Q: What does DFT (r2SCAN) give for Eu2MoO6 (C2/c)?
A: The density is 6.85 g/cm³, the energy above competing phases is -57 meV/atom and the cohesive energy is 5.84 eV/atom.

Q: What does r²SCAN+U give for Cs₄Mo₄O₃₂S₇Te (P3)?
A: The bulk modulus is 26 GPa.

Q: What does DFT (r2SCAN) give for Li₂Mo₂NaSc₅W₁₀ (P4mm)?
A: The energy of formation is 0.05 eV per atom.

Q: What does r²SCAN+rVV10 give for ThSb3N (P4/nmm)?
A: The volume is 25.4 Å³ per atom.

Task: estimate the HSE06+D3 result for F₂₄OsP₈Pt (R3m).
Answer: energy of formation -2.34 eV per atom

Q: What does r²SCAN+rVV10 give for CuS₂Sc (P3m1)?
A: The bulk modulus is 94 GPa.

Q: What does DFT (r2SCAN) give for GeO₃Zn (C2/m)?
A: The density is 5.94 g/cm³ and the cohesive energy is 4.52 eV/atom.

Task: estimate the r²SCAN+rVV10 result for Al₂N₂Ti₃ (R3̄m).
Answer: volume 12.6 Å³ per atom

Task: estimate the DFT (r2SCAN) result for Be₆Mn₂Si (P3̄m1).
Answer: largest atomic moment 2.93 μB, magnetisation 0.00 T, size of the spin polarisation at Fermi level 0.00 % and lead of parallel spins over the best other order -123 meV per magnetic atom

Q: What does DFT (r2SCAN) give for the (201) surface of SrHgCd2GeS6 (Cc) (remark: perhaps lowered by a distortion)?
A: The surface energy is 0.41 J/m².

Task: estimate the DFT (r2SCAN) result for Cs3ErAs2 (Ibam) (remark: 4f moments left out).
Answer: net moment 0.00 μB per atom

Q: What does DFT (r2SCAN) give for CN₂Re₇ (P6₃/mmc)?
A: The energy of formation is -0.02 eV per atom.

Task: estimate the DFT (r2SCAN) result for Co₈Hf₆Sc₃ (P2/m).
Answer: net moment 0.38 μB per atom

Task: estimate the the study of adsorption in HSE06 (starting from r²SCAN's structures) result for the (114) surface of D023 TiAl3 (I4/mmm).
Answer: adsorption energy of H by HSE06 -0.59 eV, adsorption energy of N by HSE06 -1.66 eV and adsorption energy of H less that of N by HSE06 1.07 eV

Task: estimate the DFT (r2SCAN) result for O₇Te₂Y₂ (P2/c).
Answer: density 5.50 g/cm³, energy above competing phases 73 meV/atom and cohesive energy 5.34 eV/atom

Task: estimate the DFT (r2SCAN) result for AlCu₃O₆Sc₂ (R3̄c).
Answer: shear modulus 59 GPa and Young's modulus 157 GPa

Q: What does hybrid DFT (HSE06) give for BeLa₂O₄ (P6̄m2)?
A: The calculated least direct gap is 3.47 eV.

Q: What does hybrid DFT (HSE06) give for Cl₆Li₂Te (P3̄1m)?
A: The calculated least direct gap is 3.42 eV.

Q: What does DFT (r2SCAN) give for a (011̄8)-oriented N₅Sc₃Ti₃ surface (R3m)?
A: The surface energy is 1.80 J/m².

Q: What does DFT (r2SCAN) give for the (211) surface of GdNi7O12 (Im-3)?
A: The surface energy is 1.52 J/m².

Q: What does r²SCAN+rVV10 give for Cr₈P₈RbSr₅ (Cm)?
A: The energy of formation is -0.75 eV per atom.

Q: What does DFT (r2SCAN) give for CuIn₁₅O₂₄ (R3̄)?
A: The calculated band gap is 1.40 eV.

Task: estimate the DFT (r2SCAN) result for HfZn (Cmcm) (slab: large) (remark: −2.72 eV and −1.72 eV on other faces).
Answer: adsorption energy of F by r2SCAN -2.56 eV

Task: estimate the DFT (r2SCAN) result for SnO (Pca21).
Answer: density 5.50 g/cm³ and cohesive energy 4.41 eV/atom
As measured, SnO (P4/nmm) has a cohesive energy of 837.1 kJ/mol (atomisation enthalpy at 298 K). As measured, SnO (tetragonal, P4/nmm) has a density of 6.446 g/cm³.

Task: estimate the r²SCAN+rVV10 result for I₁₂LiNaRb₂Yb₄ (C2/m).
Answer: volume 42.0 Å³ per atom

Q: What does DFT (r2SCAN) give for W2TeSe3 (P63/mmc)?
A: The bulk modulus is 33 GPa.

Task: estimate the hybrid DFT (HSE06) result for Li2Mg2HfO5 (C2/m).
Answer: calculated band gap 6.35 eV

Task: estimate the hybrid DFT (HSE06) result for As₂Ga₃Na₃O₁₄W (P321).
Answer: calculated band gap 4.73 eV

Q: What does DFT (r2SCAN) give for Be₉Pd₂Zn (P4̄m2)?
A: The net moment is 0.00 μB per atom.

Task: estimate the hybrid DFT (HSE06) result for MnO₆SrTe (P312).
Answer: calculated least direct gap 4.37 eV

Task: estimate the DFT (r2SCAN) result for Cu₂SSe (P3̄m1).
Answer: volume 19.2 Å³ per atom

Q: What does r²SCAN+rVV10 give for Ca₂N (Fd3̄m)?
A: The energy of formation is -0.92 eV per atom.